Calculated properties

r2SCAN run on GaSb₂Ti₃Zr₃ (P6̄2m, No. 189), Sb-site Pb, 1 out of 6 finished: substitution energy E_sub = 1.46 eV